Relaxed structures from a DFT study of an extra Cl atom in amorphous Ru80P20

They can include metastable forms, forms that only their symmetry keeps from distorting, and reference structures, such as a clean host or a free molecule. Many lattices were held, and may come from another functional. Learned potentials proposed many of the starting structures, and made any amorphous part.

A cell of the glass with one added Cl atom (1 Cl, 20 P and 80 Ru atoms), relaxed in r2SCAN:
101
Lattice="11.1225 -0.0369 0.0317 -0.0376 11.103 0.1489 0.0328 0.1496 10.9255" pbc="T T T"
Ru 6.615 6.884 0.427
Ru 3.445 1.087 0.499
P 0.762 1.885 0.523
Ru 0.951 6.206 0.48
Ru 3.777 6.289 0.524
Ru 9.418 6.905 0.531
P 9.956 11.058 0.459
Ru 8.181 4.604 0.578
P 3.453 9.914 0.636
Ru 2.122 3.629 0.877
Ru 5.561 4.585 0.889
Ru 10.568 3.701 1.218
Ru 1.134 10.824 1.229
Ru 8.787 1.895 1.39
Ru 7.967 9.111 1.42
Ru 6.303 0.542 1.472
Ru -0.016 8.46 1.607
P 6.716 2.742 1.707
Ru 5.206 9.02 1.831
Ru 2.687 7.957 2.105
Cl 3.848 4.038 2.314
P 7.835 6.91 2.347
P 1.584 6.012 2.615
Ru 9.955 10.714 2.745
Ru 10.354 5.936 2.76
Ru 4.307 1.807 2.895
Ru 5.495 6.626 2.926
Ru 3.203 10.497 2.937
Ru 1.674 1.501 2.956
Ru 8.676 3.927 3.023
P 7.659 10.563 3.152
Ru 10.297 2.062 3.44
Ru 1.031 3.951 3.35
P 0.981 9.942 3.405
Ru 6.1 3.947 3.558
Ru 9.367 8.322 3.641
Ru 7.617 1.593 3.853
Ru 0.876 7.753 4.008
Ru 6.792 8.615 4.037
Ru 5.413 10.927 4.07
Ru 4.302 8.554 4.215
Ru 7.898 5.984 4.433
Ru 3.101 6.357 4.451
Ru 3.463 3.674 4.695
Ru 0.189 0.18 4.926
Ru 3.188 0.919 5.005
Ru 10.186 4.371 5.128
P 10.116 6.714 5.07
Ru 8.727 10.424 5.271
Ru 5.472 2.056 5.399
P 1.568 4.85 5.448
Ru 1.082 2.495 5.504
Ru 2.139 9.505 5.495
Ru 7.696 3.604 5.65
P 5.455 4.603 5.696
Ru 5.554 6.858 5.715
Ru 9.506 1.836 5.858
Ru 10.756 8.927 6.042
P 7.16 0.64 6.102
Ru 5.98 9.613 6.255
Ru 1.573 7.036 6.444
Ru 8.138 7.981 6.376
P 3.846 10.569 6.862
Ru 3.368 2.565 7.018
Ru 3.562 5.237 6.957
Ru 7.515 5.607 7.127
Ru 1.621 0.536 7.184
Ru 3.791 8.303 7.238
Ru 10.112 6.2 7.267
Ru 9.449 3.754 7.62
Ru 0.91 4.425 7.589
P 0.074 2.184 7.676
Ru 5.711 3.504 7.69
Ru 5.356 0.886 7.817
Ru 9.991 11.102 7.822
P 9.633 8.787 7.949
Ru 7.858 1.714 8.028
Ru 1.41 9.066 8.007
Ru 6.259 7.71 8.119
Ru 7.497 10.125 8.269
P 4.624 6.324 8.718
Ru 2.388 6.718 9.011
Ru 8.515 6.96 9.098
Ru 3.191 10.614 9.124
P 4.108 1.979 9.35
Ru 1.812 2.367 9.342
Ru 11.006 7.484 9.355
Ru 6.541 5.157 9.47
P 8.245 3.499 9.59
Ru 0.619 10.91 9.624
Ru 3.921 4.344 9.671
Ru 10.161 2.065 9.848
P 1.519 4.721 9.805
Ru 10.267 5.044 9.798
Ru 4.429 8.302 10.047
Ru 9.457 9.367 10.148
P 6.951 9.025 10.221
Ru 7.952 0.476 10.296
Ru 6.15 2.493 10.265
Ru 5.488 10.758 10.343
Ru 1.828 8.832 10.554

A cell of the glass after its guest was taken out (20 P and 80 Ru atoms), relaxed in r2SCAN:
100
Lattice="11.1225 -0.0369 0.0317 -0.0376 11.103 0.1489 0.0328 0.1496 10.9255" pbc="T T T"
P 10.022 -0.017 0.316
Ru 3.485 1.109 0.497
Ru 3.783 6.154 0.516
Ru 6.464 6.797 0.493
Ru 9.454 6.847 0.495
P 0.838 2.008 0.576
Ru 8.129 4.565 0.612
P 3.418 9.935 0.632
Ru 0.908 6.193 0.658
Ru 2.398 3.727 0.959
Ru 5.369 4.369 0.951
Ru 10.595 3.76 1.294
Ru 1.121 10.914 1.257
Ru 6.328 0.512 1.447
Ru 8.789 1.909 1.389
Ru 7.922 9.01 1.433
Ru 11.04 8.439 1.659
P 6.689 2.702 1.75
Ru 5.15 8.982 1.836
Ru 2.546 7.973 2.061
P 2.648 5.654 2.349
P 7.843 6.815 2.307
Ru 4.379 1.988 2.799
Ru 10.265 5.958 2.782
Ru 9.917 10.732 2.765
Ru 1.767 1.726 2.905
Ru 5.368 6.517 2.945
Ru 3.15 10.501 2.911
Ru 8.645 3.912 3.045
P 7.633 10.509 3.145
Ru 10.357 2.096 3.418
Ru 1.115 4.268 3.36
P 0.947 9.888 3.391
Ru 6.011 3.945 3.556
Ru 9.332 8.332 3.699
Ru 7.646 1.56 3.855
Ru 0.884 7.702 4.012
Ru 6.739 8.57 4.003
Ru 5.356 10.95 4.012
Ru 4.253 8.559 4.21
Ru 7.845 6.008 4.423
Ru 3.101 6.301 4.453
Ru 3.452 3.648 4.672
Ru 0.229 0.207 4.888
Ru 3.17 0.975 4.937
Ru 10.164 4.373 5.096
P 10.136 6.709 5.062
Ru 5.454 2.042 5.339
Ru 8.723 10.435 5.283
Ru 1.042 2.561 5.455
P 1.542 4.906 5.55
Ru 2.135 9.52 5.508
Ru 7.684 3.605 5.633
P 5.438 4.613 5.683
Ru 5.522 6.868 5.72
Ru 9.507 1.848 5.832
Ru 10.758 8.95 6.01
P 7.142 0.613 6.104
Ru 5.954 9.595 6.216
Ru 8.144 7.981 6.385
Ru 1.553 7.069 6.472
P 3.832 10.573 6.816
Ru 3.561 5.238 6.949
Ru 3.37 2.59 6.997
Ru 1.628 0.573 7.163
Ru 7.483 5.603 7.166
Ru 10.078 6.188 7.252
Ru 3.767 8.308 7.269
Ru 5.729 3.492 7.65
Ru 9.437 3.756 7.616
P 0.089 2.197 7.691
Ru 0.902 4.411 7.665
Ru 5.341 0.869 7.782
Ru 9.984 11.113 7.827
Ru 7.85 1.713 8.007
P 9.687 8.772 7.968
Ru 1.382 9.104 8.014
Ru 6.244 7.738 8.117
Ru 7.494 10.12 8.268
P 4.609 6.355 8.733
Ru 2.384 6.742 9.06
Ru 8.499 6.955 9.096
Ru 3.191 10.624 9.113
P 4.119 1.957 9.328
Ru 1.832 2.379 9.374
Ru 11.014 7.423 9.363
Ru 6.489 5.141 9.51
P 8.23 3.51 9.59
Ru 3.928 4.325 9.61
Ru 0.615 10.951 9.628
Ru 10.255 5.004 9.844
Ru 10.174 2.106 9.872
P 1.524 4.749 9.899
Ru 4.397 8.333 10.05
P 6.934 8.934 10.218
Ru 9.459 9.353 10.175
Ru 7.987 0.485 10.26
Ru 6.162 2.486 10.252
Ru 5.531 10.739 10.319
Ru 1.772 8.846 10.565

A cell of the glass with one added Cl atom (1 Cl, 20 P and 80 Ru atoms), relaxed in r2SCAN:
101
Lattice="11.1225 -0.0369 0.0317 -0.0376 11.103 0.1489 0.0328 0.1496 10.9255" pbc="T T T"
Ru 3.451 1.063 0.443
Ru 0.871 6.192 0.376
Ru 9.481 6.785 0.382
Ru 8.1 4.583 0.535
Ru 6.592 6.903 0.48
P 9.988 11.066 0.455
P 0.751 1.943 0.555
Cl 4.269 6.411 0.643
P 3.428 9.827 0.65
Ru 2.265 3.605 0.831
Ru 5.314 4.181 0.81
Ru 10.572 3.76 1.185
Ru 1.121 10.847 1.197
Ru 8.781 1.953 1.383
Ru 6.233 0.695 1.452
Ru 8.195 8.961 1.513
Ru 10.846 8.485 1.594
P 6.754 2.854 1.767
Ru 5.413 9.154 1.938
Ru 3.152 7.792 2.161
P 7.98 6.732 2.307
P 1.627 6.056 2.474
Ru 3.634 4.838 2.566
Ru 4.245 2.142 2.701
Ru 10.415 6.017 2.697
Ru 9.921 10.746 2.747
Ru 1.716 1.536 2.903
Ru 3.227 10.497 2.861
Ru 8.657 4.02 3.005
P 7.606 10.623 3.02
Ru 5.5 6.759 3.126
Ru 1.105 3.988 3.287
P 0.999 10.001 3.347
Ru 10.327 2.128 3.399
Ru 5.962 4.05 3.541
Ru 7.636 1.65 3.809
Ru 9.421 8.307 3.777
Ru 1.046 7.8 3.866
Ru 5.406 11.074 4.033
Ru 6.901 8.751 4.127
Ru 4.389 8.721 4.289
Ru 7.84 6.114 4.474
Ru 3.237 6.459 4.572
Ru 3.454 3.711 4.731
Ru 0.22 0.228 4.855
Ru 3.205 1.016 4.949
P 10.41 6.713 5.026
Ru 10.201 4.375 5.082
Ru 5.489 2.083 5.334
Ru 8.742 10.481 5.265
P 1.55 4.897 5.414
Ru 1.094 2.542 5.496
Ru 7.7 3.716 5.51
Ru 2.151 9.548 5.472
P 5.487 4.673 5.727
Ru 9.494 1.876 5.818
Ru 5.542 6.925 5.778
Ru 10.77 9.001 6.003
P 7.221 0.754 6.095
Ru 6.019 9.727 6.306
Ru 1.499 7.045 6.411
Ru 8.135 8.042 6.402
P 3.822 10.612 6.806
Ru 3.534 5.197 6.958
Ru 1.604 0.542 7.143
Ru 3.4 2.544 7.056
Ru 7.429 5.625 7.164
Ru 9.983 6.18 7.156
Ru 3.77 8.351 7.221
P 0.044 2.205 7.641
Ru 5.826 3.426 7.61
Ru 9.393 3.753 7.573
Ru 0.873 4.462 7.585
Ru 5.423 0.815 7.787
Ru 9.949 11.12 7.804
P 9.67 8.82 7.933
Ru 1.388 9.077 7.974
Ru 7.882 1.64 8.125
Ru 6.196 7.747 8.114
Ru 7.491 10.052 8.375
P 4.567 6.314 8.659
Ru 2.313 6.68 8.912
Ru 8.433 6.988 9.051
Ru 3.166 10.582 9.103
P 3.988 1.824 9.242
Ru 10.978 7.406 9.218
Ru 1.723 2.348 9.328
Ru 3.907 4.155 9.447
Ru 6.439 5.166 9.474
P 8.167 3.492 9.554
Ru 0.599 10.912 9.582
Ru 10.101 2.057 9.821
P 1.542 4.69 9.803
Ru 10.213 4.985 9.75
Ru 4.314 8.261 10.002
Ru 6.07 2.34 10.082
Ru 9.532 9.326 10.174
Ru 7.93 0.394 10.382
P 6.995 9.093 10.402
Ru 5.437 10.75 10.393
Ru 1.743 8.807 10.534

A cell of the glass after its guest was taken out (20 P and 80 Ru atoms), relaxed in r2SCAN:
100
Lattice="11.1225 -0.0369 0.0317 -0.0376 11.103 0.1489 0.0328 0.1496 10.9255" pbc="T T T"
P 10.02 -0.024 0.313
Ru 3.463 1.071 0.409
Ru 0.887 6.205 0.382
Ru 9.492 6.807 0.372
P 0.786 1.942 0.544
Ru 8.139 4.613 0.545
Ru 6.658 6.848 0.456
P 3.389 9.863 0.661
Ru 2.243 3.653 0.823
Ru 5.361 4.486 0.821
Ru 10.583 3.731 1.189
Ru 1.117 10.862 1.212
Ru 6.172 0.71 1.448
Ru 8.723 1.971 1.371
Ru 8.197 8.96 1.499
P 6.644 2.892 1.65
Ru 10.849 8.493 1.593
Ru 5.396 9.061 1.819
Ru 3.178 7.688 2.034
P 7.949 6.763 2.336
Ru 3.645 4.883 2.493
P 1.642 6.034 2.466
Ru 10.412 6.017 2.689
Ru 9.907 10.762 2.75
Ru 4.219 2.081 2.772
Ru 3.245 10.518 2.852
Ru 1.675 1.529 2.96
Ru 8.648 4.01 2.998
Ru 5.488 6.678 2.989
P 7.576 10.627 2.983
Ru 1.078 3.993 3.313
Ru 10.283 2.127 3.401
P 0.998 10.02 3.359
Ru 5.967 4.025 3.511
Ru 7.626 1.645 3.794
Ru 1.066 7.797 3.834
Ru 9.437 8.316 3.768
Ru 5.413 11.062 4.039
Ru 6.891 8.708 4.069
Ru 4.391 8.679 4.174
Ru 7.923 6.096 4.494
Ru 3.25 6.459 4.529
Ru 3.477 3.756 4.716
Ru 0.206 0.223 4.883
Ru 3.202 1.01 4.959
P 10.441 6.715 5.01
Ru 10.173 4.38 5.084
Ru 8.729 10.468 5.245
Ru 5.481 2.079 5.314
Ru 2.158 9.549 5.447
Ru 1.107 2.546 5.499
Ru 7.682 3.703 5.516
P 1.608 4.889 5.455
P 5.47 4.69 5.716
Ru 5.569 6.954 5.73
Ru 9.484 1.871 5.835
Ru 10.773 8.977 5.999
P 7.217 0.744 6.079
Ru 6.008 9.702 6.278
Ru 1.528 7.05 6.404
Ru 8.098 8.051 6.387
P 3.813 10.582 6.806
Ru 3.592 5.271 7.021
Ru 3.414 2.564 7.05
Ru 9.98 6.199 7.144
Ru 1.613 0.548 7.162
Ru 7.409 5.646 7.151
Ru 3.755 8.318 7.235
P 0.032 2.207 7.634
Ru 5.838 3.427 7.603
Ru 9.362 3.766 7.586
Ru 0.855 4.452 7.573
Ru 5.428 0.798 7.773
Ru 9.969 11.094 7.81
P 9.664 8.804 7.919
Ru 1.403 9.068 7.98
Ru 7.879 1.614 8.124
Ru 6.12 7.724 8.122
Ru 7.459 9.997 8.386
P 4.572 6.337 9.004
Ru 2.337 6.709 8.969
Ru 8.419 7.033 9.037
Ru 3.195 10.535 9.1
P 3.997 1.824 9.204
Ru 10.979 7.413 9.22
Ru 1.74 2.371 9.323
Ru 6.5 5.139 9.457
P 8.202 3.423 9.625
Ru 3.923 4.19 9.554
Ru 0.622 10.909 9.593
Ru 10.206 5.002 9.743
Ru 10.119 2.043 9.823
P 1.507 4.707 9.787
Ru 6.058 2.409 10.102
Ru 9.54 9.357 10.162
Ru 4.336 8.201 10.321
Ru 7.922 0.389 10.381
P 6.967 9.045 10.403
Ru 5.443 10.735 10.385
Ru 1.755 8.786 10.554

A cell of the glass after its guest was taken out (20 P and 80 Ru atoms), relaxed in r2SCAN:
100
Lattice="11.1225 -0.0369 0.0317 -0.0376 11.103 0.1489 0.0328 0.1496 10.9255" pbc="T T T"
P 10.01 -0.03 0.319
Ru 3.47 1.071 0.482
Ru 3.63 6.168 0.503
Ru 6.387 6.813 0.451
Ru 9.438 6.771 0.451
P 0.805 2.033 0.641
Ru 8.068 4.573 0.56
P 3.386 9.88 0.679
Ru 0.884 6.205 0.774
Ru 2.416 3.707 0.916
Ru 5.228 4.247 0.912
Ru 10.589 3.821 1.246
Ru 1.082 10.923 1.25
Ru 6.295 0.618 1.45
Ru 8.8 1.948 1.367
Ru 8.017 8.85 1.529
Ru 10.778 8.485 1.619
P 6.744 2.8 1.737
Ru 5.242 9.096 1.907
Ru 2.937 7.78 2.155
P 7.782 6.624 2.256
P 3.64 4.816 2.632
Ru 4.372 1.981 2.796
Ru 10.311 6.04 2.768
Ru 9.827 10.822 2.79
Ru 1.776 1.73 2.897
Ru 5.28 6.663 2.917
Ru 3.125 10.482 2.916
Ru 8.638 3.985 3.016
P 7.558 10.502 3.079
Ru 1.185 4.404 3.219
P 0.887 9.948 3.345
Ru 10.396 2.193 3.403
Ru 5.97 3.961 3.565
Ru 7.736 1.567 3.814
Ru 1.019 7.747 3.81
Ru 9.386 8.338 3.83
Ru 5.37 10.975 4.002
Ru 6.807 8.58 4.101
Ru 4.276 8.619 4.274
Ru 7.885 6.081 4.444
Ru 3.087 6.332 4.361
Ru 3.431 3.667 4.677
Ru 0.241 0.247 4.842
Ru 3.183 0.976 4.969
Ru 10.192 4.42 5.046
P 10.383 6.744 5.066
Ru 5.479 2.055 5.309
Ru 8.678 10.44 5.314
Ru 1.052 2.569 5.448
Ru 7.711 3.675 5.533
P 1.56 4.894 5.476
Ru 2.111 9.552 5.502
P 5.469 4.632 5.714
Ru 5.537 6.89 5.748
Ru 9.511 1.87 5.817
Ru 10.752 9.024 6.048
P 7.162 0.706 6.115
Ru 5.976 9.685 6.273
Ru 1.476 7.07 6.363
Ru 8.135 8.012 6.427
P 3.799 10.58 6.845
Ru 3.554 5.225 6.94
Ru 3.363 2.578 7.075
Ru 1.58 0.565 7.172
Ru 7.453 5.598 7.174
Ru 10.042 6.204 7.219
Ru 3.764 8.302 7.228
Ru 5.747 3.46 7.636
Ru 9.427 3.769 7.575
Ru 0.906 4.442 7.649
P 0.074 2.224 7.669
Ru 5.388 0.837 7.821
Ru 9.915 11.14 7.857
P 9.72 8.787 8.006
Ru 1.389 9.039 8.044
Ru 7.868 1.691 8.081
Ru 6.209 7.743 8.12
Ru 7.451 10.1 8.332
P 4.567 6.362 8.731
Ru 2.358 6.731 9.048
Ru 8.466 6.951 9.076
Ru 3.156 10.598 9.127
P 4.02 1.899 9.293
Ru 1.746 2.37 9.398
Ru 11.002 7.383 9.369
P 8.179 3.551 9.514
Ru 3.884 4.263 9.502
Ru 6.415 5.152 9.498
Ru 0.569 10.916 9.611
Ru 10.111 2.084 9.83
Ru 10.225 4.971 9.8
P 1.481 4.785 9.929
Ru 4.354 8.329 10.048
Ru 6.099 2.431 10.149
Ru 9.428 9.317 10.213
Ru 7.95 0.449 10.32
P 6.939 8.984 10.318
Ru 5.479 10.743 10.373
Ru 1.727 8.824 10.633

A cell of the glass with one added Cl atom (1 Cl, 20 P and 80 Ru atoms), relaxed in r2SCAN:
101
Lattice="10.9664 0.1752 0.0706 0.176 11.0493 0.0151 0.0717 0.0145 11.1992" pbc="T T T"
Ru 10.651 6.418 0.101
Ru 6.47 8.264 0.094
Ru 10.397 1.419 0.305
Ru 7.779 5.46 0.256
Ru 5.114 5.831 0.388
Ru 7.992 10.345 0.362
P 2.173 7.658 0.772
Ru 5.415 10.556 1.077
Ru 6.904 3.196 1.53
Ru 3.143 3.431 1.466
P 3.22 0.631 1.582
Ru 8.732 7.498 1.725
Ru 4.163 8.302 1.696
Ru 9.478 3.853 1.821
Ru 0.898 5.045 1.972
P 6.328 6.822 2.025
Ru 0.383 7.781 2.131
Cl 10.921 0.291 2.244
Ru 0.929 2.513 2.215
Ru 3.235 5.903 2.301
Ru 9.386 9.816 2.413
Ru 2.096 9.863 2.381
Ru 7.479 0.785 2.483
Ru 5.005 1.727 2.628
Ru 6.88 9.126 2.612
Ru 5.075 4.349 2.829
P 9.851 5.923 2.979
Ru 7.6 5.317 3.154
P 8.973 2.316 3.391
Ru 4.519 10.101 3.613
Ru 2.548 1.165 3.746
Ru 2.541 7.853 3.78
Ru 5.067 6.996 4.003
Ru 2.814 3.834 4.065
P 6.166 0.313 4.248
Ru 6.829 2.93 4.166
Ru 10.855 3.98 4.21
Ru 10.859 1.323 4.378
Ru 8.825 8.261 4.387
Ru 0.259 9.248 4.401
Ru 0.41 6.522 4.463
P 2.429 10.154 4.736
Ru 8.883 10.868 4.722
P 7.127 6.827 4.974
Ru 4.506 1.986 5.181
Ru 5.031 4.456 5.375
Ru 6.428 9.298 5.399
Ru 3.073 6.185 5.58
Ru 9.056 2.835 5.663
P 1.317 4.714 5.702
Ru 3.889 8.782 5.917
Ru 7.639 4.864 6.049
Ru 0.677 2.415 6.345
P 10.049 7.139 6.284
Ru 6.939 1.05 6.351
Ru 1.147 10.737 6.509
Ru 1.242 8.12 6.618
Ru 9.732 9.436 6.643
Ru 3.068 3.635 6.734
Ru 5.434 6.604 6.737
Ru 10.243 4.871 6.795
Ru 4.745 11.128 6.959
Ru 9.604 0.929 7.059
P 2.664 1.373 7.09
Ru 7.903 7.461 7.084
P 7.602 10.061 7.232
Ru 5.254 2.549 7.726
P 6.278 4.642 7.794
P 3.377 7.373 7.837
Ru 1.731 5.732 7.952
Ru 5.672 8.906 8.019
Ru 7.873 2.618 8.078
Ru 2.805 9.603 8.312
Ru 10.269 7.209 8.602
Ru 10.363 3.05 8.69
Ru 4.177 5.231 8.68
Ru 11.042 9.82 8.681
Ru 0.942 0.953 8.792
Ru 8.452 5.083 8.784
Ru 6.335 0.429 8.944
Ru 2.239 3.319 9.149
Ru 3.63 0.952 9.162
Ru 6.438 6.659 9.224
Ru 8.348 9.223 9.229
P 11.01 5.131 9.296
Ru 9.026 0.712 9.49
Ru 1.514 7.85 9.837
Ru 6.274 3.991 10.047
Ru 4.16 7.695 10.048
P 5.125 9.903 10.052
P 8.687 7.269 10.365
P 3.989 3.794 10.493
Ru 8.728 3.227 10.637
P 0.866 10.518 10.595
Ru 2.449 5.51 10.964
P 7.301 1.474 11.091
Ru 2.065 1.586 11.122
Ru 0.404 3.615 11.078
Ru 3.034 9.947 11.058
Ru 5.037 1.924 11.157
Ru 10.26 9.019 11.183

A cell of the glass after its guest was taken out (20 P and 80 Ru atoms), relaxed in r2SCAN:
100
Lattice="10.9664 0.1752 0.0706 0.176 11.0493 0.0151 0.0717 0.0145 11.1992" pbc="T T T"
Ru 2.942 9.816 0.04
Ru 10.612 6.382 0.131
Ru 7.838 5.524 0.195
Ru 7.946 10.485 0.224
Ru 5.178 5.856 0.417
Ru 10.087 0.847 0.67
P 2.302 7.72 0.917
Ru 5.411 10.595 1.131
P 3.236 0.693 1.51
Ru 6.864 3.361 1.494
Ru 2.917 3.312 1.55
Ru 8.695 7.708 1.691
Ru 4.437 8.296 1.847
Ru 9.422 4.023 1.856
Ru 0.885 5.015 2.013
P 6.358 7.043 1.982
Ru 0.573 2.232 2.13
Ru 0.381 7.825 2.12
Ru 1.156 10.639 2.122
Ru 3.206 5.907 2.319
Ru 9.625 10.052 2.342
Ru 7.589 0.975 2.362
Ru 5.057 1.801 2.629
Ru 7.001 9.403 2.708
Ru 5.033 4.379 2.833
P 9.826 6.084 2.916
Ru 7.555 5.535 3.152
P 9.11 2.365 3.343
Ru 2.504 1.248 3.579
Ru 4.635 10.314 3.739
Ru 2.543 8.005 3.751
Ru 2.836 3.794 4.133
Ru 4.972 6.881 4.065
P 6.317 0.468 4.209
Ru 6.88 3.001 4.165
Ru 10.953 3.934 4.171
Ru 10.751 1.083 4.316
Ru 0.192 9.293 4.314
Ru 0.484 6.482 4.412
Ru 8.906 7.937 4.437
P 2.35 10.21 4.422
Ru 8.594 10.504 4.601
P 7.027 6.78 5.049
Ru 4.53 1.941 5.182
Ru 4.996 4.458 5.432
Ru 6.373 9.027 5.366
Ru 9.101 2.802 5.643
Ru 3.012 6.246 5.556
P 1.361 4.678 5.753
Ru 3.709 8.927 5.934
Ru 7.648 4.825 6.067
Ru 0.697 2.308 6.219
P 10.112 7.054 6.29
Ru 7.028 1.111 6.358
Ru 1.286 10.598 6.419
Ru 1.246 8.018 6.624
Ru 9.717 9.349 6.64
Ru 3.062 3.507 6.823
Ru 10.268 4.784 6.79
Ru 5.353 6.693 6.788
P 2.764 1.219 6.916
Ru 9.715 0.892 7.001
Ru 4.882 11.056 6.956
P 7.556 10.024 7.079
Ru 7.915 7.369 7.151
Ru 5.309 2.516 7.749
P 6.258 4.614 7.761
P 3.35 7.298 7.9
Ru 1.72 5.64 8.001
Ru 7.985 2.586 8.116
Ru 5.8 8.889 8.18
Ru 2.86 9.532 8.389
Ru 1.106 0.927 8.612
Ru 10.271 7.2 8.628
Ru 10.498 2.995 8.686
Ru 4.171 5.129 8.695
Ru 11.091 9.83 8.675
Ru 8.476 5.035 8.784
Ru 6.502 0.426 9.001
Ru 3.694 0.928 9.129
Ru 8.432 9.301 9.119
Ru 6.403 6.519 9.241
Ru 2.305 3.28 9.323
P 10.982 5.111 9.363
Ru 9.151 0.72 9.483
Ru 1.501 7.834 9.935
Ru 6.333 3.977 10.084
Ru 4.112 7.633 10.103
P 5.038 9.98 10.076
P 8.713 7.436 10.415
P 0.928 10.531 10.576
Ru 8.833 3.183 10.657
P 4.058 3.946 10.729
Ru 2.41 5.555 10.974
Ru 1.843 1.413 11.122
P 7.234 1.601 11.085
Ru 4.966 1.909 11.058
Ru 0.317 3.506 11.124
Ru 6.566 8.343 11.116
Ru 10.289 9.097 11.174

A cell of the glass with one added Cl atom (1 Cl, 20 P and 80 Ru atoms), relaxed in r2SCAN:
101
Lattice="10.9664 0.1752 0.0706 0.176 11.0493 0.0151 0.0717 0.0145 11.1992" pbc="T T T"
Ru 6.515 8.252 0.127
Ru 10.521 6.283 0.17
Ru 7.975 10.374 0.304
Ru 7.755 5.515 0.419
Ru 5.051 5.849 0.374
Ru 10.004 0.971 0.7
P 2.172 7.531 0.792
Ru 5.41 10.526 1.067
P 3.312 0.728 1.317
Ru 6.895 3.212 1.409
Ru 2.897 3.205 1.469
Ru 4.206 8.206 1.563
Ru 8.722 7.658 1.732
Ru 9.384 3.991 1.913
P 6.293 6.936 1.974
Ru 1.12 10.611 2.043
Ru 0.888 4.881 2.052
Ru 0.361 7.801 2.105
Ru 0.532 2.23 2.181
Ru 9.716 10.014 2.213
Ru 7.685 0.942 2.33
Ru 3.184 5.89 2.309
Ru 5.064 4.294 2.592
Ru 7.019 9.332 2.708
Ru 5.1 1.701 2.764
P 9.806 6.024 2.935
Ru 7.499 5.53 3.268
Ru 2.499 1.196 3.398
P 9.225 2.252 3.39
Ru 4.43 9.999 3.432
Ru 2.546 8.098 3.619
Ru 5.119 7.449 3.89
Ru 7.057 3.011 4.047
Ru 2.86 3.854 3.992
P 6.348 0.265 4.068
Ru 10.976 3.906 4.271
Ru 0.263 9.279 4.313
Ru 10.902 1.106 4.444
Ru 0.47 6.471 4.396
Ru 8.915 7.954 4.387
Ru 8.788 10.512 4.448
P 2.322 10.3 4.491
Cl 4.071 1.948 4.927
Ru 5.108 4.839 4.94
P 7.006 6.917 5.054
Ru 3.058 6.325 5.36
Ru 6.303 9.455 5.396
Ru 9.151 2.79 5.698
P 1.439 4.701 5.705
Ru 7.672 4.869 6.041
Ru 3.69 9.052 5.95
Ru 7.204 0.895 6.166
P 10.072 7.07 6.258
Ru 0.772 2.361 6.423
Ru 5.835 3.005 6.371
Ru 9.822 9.41 6.528
Ru 1.245 10.573 6.495
Ru 1.202 8.021 6.59
Ru 3.283 3.717 6.737
Ru 5.391 6.692 6.733
Ru 10.298 4.82 6.795
Ru 4.685 0.284 6.937
Ru 9.749 0.906 7.093
Ru 7.929 7.495 7.077
P 7.651 9.968 7.23
P 2.706 1.458 7.361
P 3.395 7.339 7.748
P 6.287 4.748 7.846
Ru 1.805 5.664 7.873
Ru 5.546 9.016 7.983
Ru 7.87 2.539 8.088
Ru 2.702 9.434 8.421
Ru 4.865 2.572 8.58
Ru 10.331 7.043 8.586
Ru 0.893 0.869 8.707
Ru 10.371 3.07 8.705
Ru 8.443 5.075 8.731
Ru 11.012 9.743 8.716
Ru 4.218 5.238 8.753
Ru 6.381 0.372 9.037
Ru 2.319 3.221 9.198
Ru 6.417 6.799 9.178
Ru 8.258 9.173 9.243
P 0.283 4.896 9.336
Ru 3.556 0.614 9.369
Ru 9.085 0.682 9.501
Ru 1.459 7.719 9.871
Ru 4.118 7.74 10.041
Ru 6.303 4.052 10.121
P 8.591 7.082 10.141
P 5.088 9.829 10.103
Ru 8.761 3.234 10.644
P 4.021 3.856 10.705
P 0.689 10.408 10.723
P 7.351 1.493 11.039
Ru 2.267 5.363 11.002
Ru 1.684 1.325 11.134
Ru 5.103 1.848 11.109
Ru 10.183 8.829 11.063
Ru 0.267 3.437 11.153
Ru 2.877 9.805 11.165
